At the PBEsol level, ordered Al0.75In0.25 (No. 221) shows a volumetric mass density of 4.378 g cm⁻³, a nearest-neighbor distance averaged over all atoms of 2.972 Å, a lattice constant a of 4.203 Å, an average distance between Al and its 12 nearest neighbours of 2.972 Å and an average distance between In and its 12 nearest neighbours of 2.972 Å.

At the WC level, the (0001) Co3Ga surface (No. 194) (8.1 Å thin film) shows a magnetization M of 1.07 μB per atom.